Simulation summary

| Crystal | Space group | Functional | Result |
|---|---|---|---|
| BIr3Mg3Zn2 | P-62m, no. 189 | r²SCAN | Im ε_inter at ħω = 3 eV 17; Im ε_inter at ħω = 5 eV 7.7 |
| V3AlH3 | Pm-3n | r²SCAN | Im ε_inter at ħω = 0.5 eV 31; Im ε_inter at ħω = 0.75 eV 25; Im ε_inter at ħω = 1 eV 28; Im ε_inter at ħω = 1.25 eV 29; Im ε_inter at ħω = 1.5 eV 28; Im ε_inter at ħω = 2 eV 35 |
| ordered Hf2.5Ti2.5Si3 | Amm2, no. 38 | r²SCAN | Im ε_inter at ħω = 3 eV 13; Im ε_inter at ħω = 5 eV 8.7 |
| CV6Zn2 | P-62m, no. 189 | r²SCAN | Im ε_inter at ħω = 0.5 eV 51; Im ε_inter at ħω = 0.75 eV 46; Im ε_inter at ħω = 1 eV 43; Im ε_inter at ħω = 1.25 eV 42; Im ε_inter at ħω = 1.5 eV 37; Im ε_inter at ħω = 2 eV 27 |